{"compound": "Zr3Re8Al", "space_group": "P3m1", "method": "MACE-MPA-0 (machine-learned potential)", "elastic constant C44 [GPa]": 58.96, "max. Γ phonon freq. (computed cell) [1/cm]": 231.2, "νH": 0.372, "longitudinal acoustic velocity (polycrystalline average) [km s⁻¹]": 4.986, "speed of sound (shear waves, polycrystal) [km s⁻¹]": 2.252, "elastic-constant Debye temperature TD [K]": 293.4}
{"compound": "Pt3Cu4", "space_group": "R3", "method": "PET-MAD-S 1.6 (machine-learned potential)", "elastic constant C44 [GPa]": 39.46, "νH": 0.375}
{"compound": "Y6AlTe2", "space_group": "P-62m", "method": "PET-OMat-S (machine-learned potential)", "elastic constant C44 [GPa]": 41.68, "νH": 0.291, "longitudinal acoustic velocity (polycrystalline average) [km s⁻¹]": 4.123, "speed of sound (shear waves, polycrystal) [km s⁻¹]": 2.239, "elastic-constant Debye temperature TD [K]": 244.7}
{"compound": "MnCo5", "space_group": "P4/mmm", "method": "SevenNet-0 (machine-learned potential)", "elastic constant C44 [GPa]": 103.2, "νH": 0.251, "longitudinal acoustic velocity (polycrystalline average) [km s⁻¹]": 4.997, "speed of sound (shear waves, polycrystal) [km s⁻¹]": 2.882, "elastic-constant Debye temperature TD [K]": 434.8}
{"compound": "Y2RuF2", "space_group": "I4/mmm", "method": "PET-MAD-S 1.6 (machine-learned potential)", "elastic constant C44 [GPa]": 34.53, "νH": 0.316, "longitudinal acoustic velocity (polycrystalline average) [km s⁻¹]": 5.288, "speed of sound (shear waves, polycrystal) [km s⁻¹]": 2.745, "elastic-constant Debye temperature TD [K]": 361.6}
{"compound": "Co3Cu", "space_group": "R-3m", "method": "MACE-MPA-0 (machine-learned potential)", "elastic constant C44 [GPa]": 73.27, "νH": 0.299, "longitudinal acoustic velocity (polycrystalline average) [km s⁻¹]": 5.839, "speed of sound (shear waves, polycrystal) [km s⁻¹]": 3.128, "elastic-constant Debye temperature TD [K]": 465.2}
{"compound": "VPd2Zn", "space_group": "P4/mmm", "method": "SevenNet-l3i5 (machine-learned potential)", "elastic constant C44 [GPa]": 52.50, "νH": 0.356, "longitudinal acoustic velocity (polycrystalline average) [km s⁻¹]": 4.308, "speed of sound (shear waves, polycrystal) [km s⁻¹]": 2.038, "elastic-constant Debye temperature TD [K]": 279.6}
{"compound": "Pd6AuIn8", "space_group": "R-3", "method": "PET-OMat-S (machine-learned potential)", "elastic constant C44 [GPa]": 28.86, "νH": 0.358, "longitudinal acoustic velocity (polycrystalline average) [km s⁻¹]": 3.693, "speed of sound (shear waves, polycrystal) [km s⁻¹]": 1.739, "elastic-constant Debye temperature TD [K]": 212.6}
{"compound": "Mn4Fe2PtNi3", "space_group": "P4mm", "method": "PET-OMat-S (machine-learned potential)", "elastic constant C44 [GPa]": 111.2, "νH": 0.369}
{"compound": "AgHg2AlTe4", "space_group": "I-42m", "method": "DFT-HSE06", "elastic constant C44 [GPa]": 23.55, "νH": 0.326, "longitudinal acoustic velocity (polycrystalline average) [km s⁻¹]": 3.143, "speed of sound (shear waves, polycrystal) [km s⁻¹]": 1.597, "elastic-constant Debye temperature TD [K]": 166.1}
{"compound": "wurtzite CdTe", "measured": "CdTe (zincblende, F-43m): Poisson's ratio 0.41, longitudinal speed of sound 3.4 km/s (300 K), transverse speed of sound 1.7 km/s (300 K), Debye temperature 160 K (calorimetric, low-temperature limit)", "method": "DFT (LDA)", "elastic constant C44 [GPa]": 11.27, "νH": 0.365, "longitudinal acoustic velocity (polycrystalline average) [km s⁻¹]": 3.277, "speed of sound (shear waves, polycrystal) [km s⁻¹]": 1.510, "elastic-constant Debye temperature TD [K]": 157.1}
{"compound": "Mo2CrRuN4", "space_group": "P3m1", "method": "SevenNet-0 (machine-learned potential)", "remark": "doubtful: the cell is unstable against strain in DFT", "elastic constant C44 [GPa]": 51.10, "νH": 0.383, "longitudinal acoustic velocity (polycrystalline average) [km s⁻¹]": 7.286, "speed of sound (shear waves, polycrystal) [km s⁻¹]": 3.170, "elastic-constant Debye temperature TD [K]": 500.6}